DFT results

[DFT (r2SCAN)] Ge3P4 (P-43m), carriers: holes, per-atom: 0.1: superconducting temperature with 0.1 holes per atom in r2SCAN = 3.7 K, superconducting temperature by anisotropic theory with 0.1 holes per atom in r2SCAN = 4.0 K, electron-phonon coupling λ with 0.1 holes per atom in r2SCAN = 0.64, logarithmic mean energy of the phonons that couple with 0.1 holes per atom in r2SCAN = 13.7 meV
[hybrid DFT (HSE06)] Cs4B6Bi5Sb6 (R3): theoretical least direct gap = 0.87 eV, density = 5.16 g/cm³, energy above competing phases = 62 meV/atom
[r²SCAN+rVV10] KZnAs (P-6m2): density = 3.84 g/cm³, energy above competing phases = 10 meV/atom, cohesive energy = 2.47 eV/atom
[DFT (r2SCAN)] Sc7Zn2B10 (Cmmm), spin-orbit: if heavy: resistivity at 300 K of a square wire 8 nm wide in r2SCAN, with any correction for spin-orbit coupling = 23.9 μΩ cm
[r²SCAN+rVV10] Ca2(O2)F2 (P63/mmc): density = 3.08 g/cm³, energy above competing phases = 87 meV/atom, cohesive energy = 5.15 eV/atom
[r²SCAN+U] CuSiO3 (Pnma): density = 4.49 g/cm³, energy above competing phases = 89 meV/atom
[DFT (r2SCAN)] GdTaON2 (Pna21): largest atomic moment = 6.87 μB, magnetisation = 0.00 T, lead of parallel spins over the best other order = -2 meV per magnetic atom
[DFT (r2SCAN)] LaAgSe2 (P21/c): magnetic moment = 0.00 μB per atom